DFT results

hexagonal MnNiP in P-62m was studied in r²SCAN, where its largest atom-resolved magnetic moment equals 3.24 Bohr magnetons, its μ_0M_s equals 0.00 T, its Fermi-level spin polarization magnitude equals 0.00 % and its lowest energy among non-FM spin configurations, referenced to FM equals -56 meV per magnetic atom.
Within r²SCAN+rVV10, monoclinic CuFeSi<sub>2</sub>N<sub>4</sub> in Pc is found to have a largest atom-resolved magnetic moment of 3.55 Bohr magnetons, a μ_0M_s of 0.00 T and a lowest energy among non-FM spin configurations, referenced to FM of -11 meV per magnetic atom.
orthorhombic HfCo<sub>3</sub> in Cmcm was studied in r²SCAN (remark: the magnetic order is undecided), where its largest atom-resolved magnetic moment equals 1.51 Bohr magnetons, its μ_0M_s equals 0.73 T, its Fermi-level spin polarization magnitude equals 61 % and its lowest energy among non-FM spin configurations, referenced to FM equals 2.7 meV per magnetic atom. Experiment gives HfCo3 (C15, Fd-3m) a saturation moment per atom of 0.09 μB.
Within HSE, rhombohedral In<sub>6</sub>ReO<sub>12</sub> in R-3 is found to have a largest atom-resolved magnetic moment of 0.45 Bohr magnetons, a μ_0M_s of 0.00 T and a lowest energy among non-FM spin configurations, referenced to FM of -1 meV per magnetic atom.